Calculated properties

La₂Pt₅Si₂ [P4/mmm], fixed Y₂Pt₅Si₂ cell / r2SCAN / elastic constant C44: 90.49 GPa / Poisson's ratio (Hill average): 0.378 / longitudinal speed of sound in a polycrystal: 4.482 km/s / transverse speed of sound in a polycrystal: 1.984 km/s / elastic Debye temperature: 258.6 K
NpSb [P4/mmm] / PET-OMat-S (machine-learned potential) / elastic constant C44: 18.88 GPa / Poisson's ratio (Hill average): 0.341 / longitudinal speed of sound in a polycrystal: 2.889 km/s / transverse speed of sound in a polycrystal: 1.419 km/s / elastic Debye temperature: 160.5 K
CoCu₇ [P6̄m2] / SevenNet-0 (machine-learned potential) / elastic constant C44: 12.86 GPa / Poisson's ratio (Hill average): 0.387 / longitudinal speed of sound in a polycrystal: 4.362 km/s / transverse speed of sound in a polycrystal: 1.871 km/s / elastic Debye temperature: 269.0 K
PtCoGeSi [P4mm], fixed PtTiGeSi cell / MACE-MPA-0 (machine-learned potential) / elastic constant C44: 41.68 GPa / Poisson's ratio (Hill average): 0.369 / longitudinal speed of sound in a polycrystal: 3.534 km/s / transverse speed of sound in a polycrystal: 1.609 km/s / elastic Debye temperature: 217.4 K